According to DD-PBE0 on HSE06 geometries, the Co interstitial in α-alumina (R3̄c) (charge +1, spin 1, about S6 symmetry, nucleus: O with 4 Al at 1.85 to 1.98 Å, 4.64 Å from the atom with the most spin, mean of 6 alike) has an isotropic ¹⁷O hyperfine coupling a of -0.60 MHz, an axial ¹⁷O hyperfine coupling b (A∥ = a + 2b) of -0.17 MHz, a quadrupole coupling eQVzz/h of ¹⁷O of 2.38 MHz and a net spin on the atom (in its Voronoi cell) of 0.001 electrons.